Q: What does DFT (PBEsol) give for Ca₄SbTe₂Cl (I4/mmm, #139)?
A: The bulk modulus is 37 GPa.

Q: What does rSCAN give for Cu₂CdSnSe₂Te₂ (Fmm2, #42) (remark: doubtful: it includes the strain energy of another functional's geometry)?
A: The formation energy is -0.34 eV per atom.

Q: What does HISS give for Cd₆HfO₈ (Fm-3m, #225) (constrained to the Ca₆HfO₈ lattice) (remark: without LO-TO splitting)?
A: The highest zone-center phonon is 622 cm⁻¹.

Task: estimate the r2SCAN+D3(BJ) result for Rb₂TiBr₆ (Fm-3m, #225).
Answer: mean electronic relative permittivity 3.900, long-wavelength refractive index (mean over directions) 1.975 and birefringence (extraordinary less ordinary index) 0.000

Task: estimate the r2SCAN+D3(BJ) result for MgCdVO₄ (Cm, #8).
Answer: largest spin moment on one atom 0.849 μB

Q: What does DFT (r2SCAN) give for NbNiCuAl (P63mc) (on the lattice of ZrNiCuAl)?
A: The phonon-limited resistivity at 300 K is 140.3 μΩ cm.

Q: What does MACE-MPA-0 (machine-learned potential) give for Ni₂CuAl (Pmmm, #47)?
A: The bulk modulus is 160 GPa.

Task: estimate the DFT (r2SCAN) result for Ni₅PdB₆ (Cm, #8).
Answer: formation energy -0.06 eV per atom

Task: estimate the r2SCAN+rVV10 result for NiAs-type TiAs.
Answer: volume 17.5 Å³ per atom

Q: What does PET-OMat-S (machine-learned potential) give for Mn3Pt2 (P4/mmm) (-1% uniaxial strain along [100]) (remark: not the ground state)?
A: The lowest optical phonon at the zone centre (negative if imaginary) is 42.30 cm⁻¹.

Task: estimate the hybrid DFT (HSE06) result for Si2CN4 (Aea2) (+0.5% biaxial strain in the (001) plane).
Answer: theoretical smallest direct gap 5.841 eV

Q: What does r2SCAN+rVV10 give for Lu₂NiZnSi₂ (Pmm2, #25)?
A: The density of states within about 0.2 eV of the Fermi level is 0.480 states/eV per atom.

Q: What does DFT (r2SCAN) give for TiNb₂VN₄ (Pmm2, #25)?
A: The density is 7.172 g/cm³, the mean distance to the nearest neighbour is 2.133 Å, the lattice constant a is 2.918 Å, the lattice constant b is 5.343 Å, the lattice constant c is 5.058 Å and the mean distance from the V site to its 6 nearest neighbours is 2.115 Å.

Q: What does SCAN+rVV10 give for Zr₃AlCN (P-3m1, #164) (remark: doubtful: it includes the strain energy of another functional's geometry)?
A: The formation energy is -1.20 eV per atom.

Q: What does hybrid DFT (HSE06) give for TiWCN (I4₁md, #109) (remark: without LO-TO splitting)?
A: The highest zone-center phonon is 706 cm⁻¹.

Task: estimate the DFT (PBEsol) result for HfZr₄ (Immm, #71) ((010) biaxial strain, ε = -1%).
Answer: lowest optical phonon at the zone centre (negative if imaginary) 71.71 cm⁻¹

Q: What does DFT (PBEsol) give for GeSi₆C (R3m, #160) (remark: without LO-TO splitting)?
A: The highest zone-center phonon is 734 cm⁻¹.

Task: estimate the PET-OMat-S (machine-learned potential) result for Ta2MoCo (P4/mmm).
Answer: lowest optical phonon at the zone centre (negative if imaginary) 82.32 cm⁻¹

Task: estimate the DFT (r2SCAN) result for SrPtAs (P-6m2, #187).
Answer: phonon-limited resistivity at 300 K 34.9 μΩ cm

Q: What does SevenNet-l3i5+D3(BJ) (machine-learned potential) give for ZnMg3S3Se (R3m) (+0.5% biaxial strain in the (11-20) plane)?
A: The energy relative to the unstrained cell is 0.332 meV/atom and the mean in-plane stress, positive in tension is 0.473 GPa.

Task: estimate the DFT-LDA result for YCN₂F (Cmcm, #63).
Answer: transverse speed of sound in a polycrystal 3.631 km/s and elastic Debye temperature 540.8 K

Task: estimate the r2SCAN+D3(BJ) result for Ca2AsPS6 (R3) (+0.5% biaxial strain in the (0001) plane).
Answer: energy relative to the unstrained cell 0.340 meV/atom and mean in-plane stress, positive in tension 0.459 GPa

Task: estimate the HISS result for Au2CuSn (R3m) (remark: without LO-TO splitting).
Answer: highest zone-center phonon 173 cm⁻¹

Task: estimate the SevenNet-0 (machine-learned potential) result for YSc₃Al₄Si₄ (Cm, #8).
Answer: bulk modulus 91 GPa